Calculated properties

wurtzite AlN with B on 8.33% of the cation sites, with the dopants confined to every second basal plane, stress-free, Al44B4N48 cell / DFT-r2SCAN / static k value perpendicular to the c-axis at fixed strain: 8.51 / clamped static relative permittivity along the c axis: 9.43